{"compound": "oxygen vacancy in amorphous InGaZnO4 (cooling rate 270 K/ps)", "system": "sample #8 (168 atoms), Fermi level at the CBM, relative to ½O2", "method": "HSE06 hybrid DFT", "remark": "a learned potential made the glass; not checked against measurements; corrected for the glass's own relaxation", "lowest defect formation energy over all sites, charge state +2 [eV]": 2.44}
{"compound": "free pair of neutral aluminum and barium atoms", "system": "most stable electronic state found", "method": "scalar-relativistic r²SCAN", "energy of the second-lowest electron configuration found relative to the lowest at r = 2.4 Å [eV]": 0.24, "energy of the second-lowest electron configuration found relative to the lowest at r = 2.6 Å [eV]": 0.62}
{"compound": "non-crystalline In–Ga–Zn oxide with [In]:[Ga]:[Zn] = 3:1:2", "system": "Ga atom (bonded to 4 O; 3.81 Å from the defect) at an O vacancy holding one H (charge -1; as H on metal; the missing O was bonded to 4 In; nearest metals In at 1.9 Å, In at 2.0 Å, In at 2.3 Å, In at 2.3 Å and Ga at 3.5 Å)", "method": "LAK on r²SCAN geometries", "remark": "such values missed their lab check; a learned potential made the glass; metals trap two of the electrons, and in HSE06 such forms are almost never as stable as charge +1", "⁷¹Ga quadrupole coupling constant (C_Q) [MHz]": 14.2}
{"compound": "MoP", "space_group": "#187", "system": "free-standing (0001) nanofilm (thickness 3.02 nm), 19 atomic layers thick, Mo-terminated top and bottom, current in the [11-20] direction at 300 K", "method": "RPBE on rescaled r²SCAN geometries", "remark": "not checked against measurements", "ballistic conductance per unit width [G₀/nm]": 23.3, "ballistic Landauer conductance per cross-sectional area G/A [×10¹⁵ S/m²]": 0.594, "ratio of ballistic conductance per cross-sectional area to that of the bulk": 0.984, "conductivity normalised by its bulk value at the same constant τ": 0.701}
{"compound": "gas-phase dissociation tBu-amd⁻ → CH3CNC(CH3)3⁻ + NtBu", "system": "parent molecule: the neutral radical of the N,N'-di-tert-butylacetamidinato ligand", "method": "ωB97M-V//ωB97X-D3(BJ)", "remark": "not checked against measurements", "dissociation energy at 0 K [eV]": 4.46}
{"compound": "conversion of adsorbed RuF5 and adsorbed AlCl2 into adsorbed RuF4 and adsorbed AlCl2F on Al-terminated RuAl(100)", "method": "rev-vdW-DF2", "TS Ru···F distance (bond cleavage) [Å]": 2.72, "F-Al bond length in the transition state (forming bond) [Å]": 3.85, "magnitude of the TS imaginary frequency with the slab atoms held fixed [1/cm]": 195, "net Bader charge of the adsorbate at the transition state [e]": -2.97, "ZPE(TS) − ZPE(reactant state) [eV]": -0.03}
{"compound": "clean TiN(100)", "system": "ordered monolayer of the alkyne C14H26 (R-C≡CH → RCC* + ½ H2, R = dodecyl)", "method": "r²SCAN+rVV10 on rev-vdW-DF2 geometries", "remark": "this kind of calculation missed its lab check", "optimal packing density among 3.2, 3.74 and 4.48 (lowest energy per molecule) [molecules/nm²]": 3.20}
{"compound": "polar orthorhombic (Pca21) HfO2 with Mn on 6.25% of the cation sites and compensating vacancies on 3.12% of the O sites", "system": "cell and ions relaxed to zero stress, single Hf30Mn2O62 SQS cell", "method": "DFT (PBEsol)", "remark": "not checked against measurements", "one third of the trace of the optical dielectric tensor": 5.15}
{"compound": "GaAs", "space_group": "#216", "system": "90-degree Shockley partial, Burgers vector 1/6⟨112⟩, line along ⟨110⟩, glide plane (111), core structure: glide set, with the single-period reconstruction, dipole array with cores 20 Å apart", "method": "HSE06 on r²SCAN geometries", "remark": "this method missed its lab check; the cell has little or no gap, so it may not be converged; bands overlap or are partly filled", "highest occupied electronic state of the two cores, referenced to the bulk valence band edge (bulk Eg = 1.36 eV) [eV]": 0.39, "lowest unoccupied state above the bulk valence band maximum, over both dislocation cores, for a bulk band gap of 1.36 eV [eV]": 0.39}
{"compound": "*Ir(CH2CHCH2)3 → *Ir(CH2CHCH2)2(CH2CHCH) + *H over Ir(211)", "method": "RPBE//rev-vdW-DF2", "ETS − EIS, with the adsorbed reactant as initial state [eV]": 0.16, "energy of the activated complex relative to the reactant in the gas phase [eV]": -2.70}
{"compound": "single Sb atom on freestanding GaS monolayer with one S vacancy in the top S layer", "method": "rev-vdW-DF2 on r²SCAN+rVV10 geometries", "remark": "not checked against measurements; may not be converged", "activation energy for passing through the sheet from above, starting from the landing site [eV]": 3.59, "activation energy for passing through the sheet from below, starting from the landing site [eV]": 1.13}
{"compound": "NiCl2(10-14)", "system": "reaction Ni(hfac)2* → Ni vacancy + Ni(hfac)2(g) at a top Ni atom (originally bonded to 5 Cl), 1.44 nm² cell", "method": "RPBE//r²SCAN+rVV10", "remark": "not checked against measurements; a structure isn't fully relaxed; another spin state is close in energy; crowded by its periodic images", "E_des(etch product) [eV]": -1.45}
{"compound": "ordered Sc0.125Al0.875N", "space_group": "#8", "system": "P-on-N substitution (PN), ordered alloy structure, 2a position with 4 bonds to Al averaging 1.94 Å in the host, growth conditions minimizing the defect formation energy, μ − μ(element) = -2.08 eV for P and -3.05 eV for N", "method": "r²SCAN with HSE06 band edges", "remark": "the host itself is unstable; the chemical potentials are unsure; an unsure finite-size correction; not checked against measurements", "formation energy at the VBM for charge state +5 [eV]": -1.05, "formation energy at the VBM for charge state +4 [eV]": -0.32, "formation energy at the VBM for charge state +3 [eV]": -0.27}
{"compound": "β-Ga2O3", "space_group": "#12", "system": "N–F defect pair (NO–FO), charge 0, on the O site with 3 Ga at 1.84 to 1.94 Å and the O site with 4 Ga at 1.87 to 2.07 Å, atom: F with 3 Ga at 1.88 to 2.25 Å, part of the defect", "method": "r²SCAN ΔSCF", "remark": "such values missed their lab check, which had only other elements", "F 1s core-level binding energy shift relative to substitutional F on the O site in charge state +1 [eV]": -0.71, "initial-state contribution to the F 1s core-level shift relative to substitutional F on the O site in charge state +1 [eV]": -0.72, "final-state contribution to the F 1s core-level shift relative to F on the O site in charge state +1 [eV]": 0.01}
{"compound": "gas-phase addition reaction of RuO4 with CH3OH giving RuO3(CH3O)(OH)", "method": "r²SCAN-D4//ωB97X-D3(BJ)", "remark": "not checked against measurements; a species has a lower, rearranged form", "reaction enthalpy ΔHr (298 K) [kJ mol⁻¹]": 61.8}
{"compound": "gaseous trimethyl(pyrrolidino)silane (SiMe3(NC4H8))", "system": "C atom (bonded to 2 H and 2 C; one of 2 alike), isolated molecule", "method": "HSE06 ΔSCF on r²SCAN+rVV10 geometries", "C 1s photoelectron peak position on a vacuum-referenced binding-energy scale calibrated with one experimental line [eV]": 290.41, "C 1s chemical shift referenced to the carbon atom bonded to 4 H in the free CH4 molecule [eV]": -0.43}
{"compound": "HfO2 in the amorphous state", "system": "one H2O molecule", "method": "r²SCAN on r²SCAN+rVV10 geometries", "remark": "not checked against measurements; a learned potential made the glass; for the intact gas, which may also react with the glass", "dissolution energy at the most favourable site (referenced to the free gas, negative for binding, 5-cell median) [eV]": -0.30}
{"compound": "C", "space_group": "#227", "system": "O on a lattice site (OC), charge -1, spin 1/2, about Cs symmetry, nucleus: C with 4 C at 1.53 to 1.55 Å, 2.32 Å from the atom with the most spin, mean of 2 alike", "method": "HSE06 hybrid DFT", "¹³C hyperfine tensor eigenvalue with the smallest absolute value [MHz]": 36.2, "¹³C hyperfine tensor eigenvalue with the second-largest absolute value [MHz]": 36.6, "principal ¹³C hyperfine coupling constant of largest magnitude [MHz]": 47.3, "core-polarization contribution to the ¹³C isotropic hyperfine coupling constant [MHz]": -2.89}
{"compound": "3C-SiC", "space_group": "F-43m", "system": "N on C's site next to a vacancy of Si, 3C polytype, charge 0, spin 3/2, about C3v symmetry, nucleus: Si with 4 C at 1.84 to 1.90 Å, 1.84 Å from the atom with the most spin, mean of 6 alike", "method": "r²SCAN on HSE06 geometries", "remark": "a state with opposed spins is lower; not HSE06's ground state", "N↑ − N↓ in the atom's Voronoi cell [electrons]": 0.007}
{"compound": "metathesis reaction TiI4 + Al(CH3)3 → Ti(CH3)I3 + Al(CH3)2I in the gas phase", "method": "ωB97M-V//ωB97X-D3(BJ)", "Eckart-barrier tunneling enhancement factor at the highest saddle point at 100 °C": 1, "Eckart-barrier tunneling enhancement factor at the highest saddle point at 200 °C": 1, "Eckart-barrier tunneling enhancement factor at the highest saddle point at 300 °C": 1, "Eckart-barrier tunneling enhancement factor at the highest saddle point at 400 °C": 1}
{"compound": "gas-phase reaction TaI5 + SiH4 → TaHI4 + SiH3I", "method": "r²SCAN-D4//PBE0-D3(BJ)", "remark": "not checked against measurements", "single-step enthalpy of the transition state relative to separated reactants at 298 K [kJ mol⁻¹]": 65.8}
{"compound": "initially bare Al(111), after adsorbing 3.6 S per nm²", "system": "0.83 nm² cell", "method": "r²SCAN+rVV10", "mean net atomic charge (Bader) before modification, surface Al that gains 1 added S neighbours [e]": 0.01, "mean QTAIM (Bader) atomic charge of surface Al in the modified surface, 1 added S attached [e]": 0.64, "average initial length of the Al–Al back bonds left unbroken by the modification, for surface Al atoms that bond to 1 added S [Å]": 2.833, "mean Al–Al back-bond length after modification, intact back bonds of surface Al bonded to 1 added S [Å]": 2.842}
{"compound": "wurtzite GaN with Zn on 25% of the cation sites and Zr on 25% of the cation sites", "system": "stress-free, one quasi-random Ga24Zn12Zr12N48 cell", "method": "r²SCAN+rVV10", "remark": "not checked against measurements", "kt² [%]": 17.3}
{"compound": "the 180° domain wall on (100) in polar orthorhombic (Pca21) ZrO2", "system": "with the tetragonal pattern reversed and the polar layers in register", "method": "DFT (PBEsol)", "remark": "not checked against measurements", "γDW [mJ/m²]": 247.2, "barrier to translate the whole wall by one step with each O remaining in its original cation tetrahedron [mJ/m²]": 802.2, "cross-wall polarization change (O staying in its cation tetrahedron) [μC cm⁻²]": 108.8}
{"compound": "amorphous In-Ga-Zn oxide (In:Ga:Zn = 2:1:1)", "system": "O atom (of a hydroxyl; neighbours In at 2.20 Å (which has 5 O), Zn at 2.27 Å (4 O), In at 2.49 Å (6 O); H at 0.977 Å; 0.98 Å from the defect) at interstitial H (charge +1; as a hydroxyl; nearest metals Zn at 2.6 Å, In at 2.6 Å, In at 2.6 Å, Zn at 3.0 Å and Ga at 3.0 Å)", "method": "LAK on r²SCAN geometries", "remark": "such values missed their lab check; a learned potential made the glass; the sign means little, as η is near 1", "nuclear quadrupole coupling constant C_Q of ¹⁷O [MHz]": -5.82, "η (EFG)": 0.99}
{"compound": "Y5Al3C4", "space_group": "#127", "system": "cell and coordinates from the r²SCAN meta-GGA", "method": "HSE06 + Boltzmann transport with a constant mean free path", "remark": "the same calculation in r2SCAN missed its lab check", "apparent carrier concentration from the magnitude of the mean Hall coefficient at 295 K [×10²² cm⁻³]": 0.821, "μH/λ at 295 K (mean free path λ in nm) [cm²/(V s)]": 2.33}
{"compound": "amorphous hydrogenated silicon carbide (a-SiC:H) containing 42 at.% hydrogen (Si40C44H60 model)", "system": "one H2 molecule, site of lowest insertion energy in one supercell, nearest atom of the unperturbed glass 2.15 Å from its center, tightest contact H–H 2.08 Å", "method": "r²SCAN+rVV10", "remark": "not checked against measurements; the glass is a bond-switching model", "gas insertion energy E_ins (w.r.t. the free gas, negative for binding) [eV]": -0.03, "ZPE correction to the solution energy [eV]": 0.09}
{"compound": "w-AlN", "system": "Be-on-Al substitution (BeAl), charge state -1, free-carrier scattering neglected, defect concentration 1 × 10²⁰ cm⁻³, directionally averaged", "method": "r²SCAN + T-matrix and Boltzmann transport", "remark": "this method missed its lab check on dopants that give free carriers; the defect's scattering is probably a little low", "lattice thermal conductivity κL at 300 K including only the force-constant perturbation of the defect [W/m-K]": 249}
{"compound": "otherwise Cl-covered Ge(001)-2×1", "system": "reaction PH3(g) → PH2* + H* (dissociative adsorption) at the two atoms of one dimer (bare Ge and bare Ge), 2.56 nm² cell", "method": "r²SCAN+rVV10", "length of the newly formed P-Ge bond in the product [Å]": 2.32, "length of the newly formed H-Ge bond in the product [Å]": 1.53}
{"compound": "GaF3 (amorphous)", "system": "reaction Ga* + 3 F* + 2 Hhfac(g) → Ga vacancy + GaF(hfac)2(g) + 2 HF(g) at a top Ga atom (originally bonded to 5 F), A = 1.39 nm² per surface cell", "method": "HSE06-D3(BJ)//r²SCAN+rVV10", "remark": "r2SCAN+rVV10 missed its lab check on which materials etch; one site of one small amorphous model", "ΔE_rxn per atom removed (overall reaction) [eV]": 1.79}
{"compound": "amorphous indium-gallium oxide (2:1 In:Ga)", "system": "O atom (bonded to 3 In; 2.55 Å from the defect) at interstitial H (charge -1; as H on metal; nearest metals In at 1.8 Å, In at 2.2 Å, In at 2.5 Å, In at 3.0 Å and In at 3.2 Å)", "method": "r2SCAN meta-GGA", "remark": "not checked against measurements; a learned potential made the glass; usually not the lowest form at this charge; includes a lasting rearrangement of the glass; without the cell's charged background, about 0.2 eV higher per unit of positive charge; with the core hole its sign may differ", "initial-state O 1s core-level binding energy shift relative to the O average in the defect-free film [eV]": -0.64, "initial-state contribution to the O 1s binding energy shift, referenced to the same atom with no defect present [eV]": -0.39}
{"compound": "SiH2Br adsorbed on Si-terminated C54-TiSi2(111)", "method": "r²SCAN+rVV10//rev-vdW-DF2", "remark": "the same calculation in rev-vdW-DF2 missed its lab check", "energy of formation from SiH4(g), HBr(g) and H2(g) [eV]": -1.40}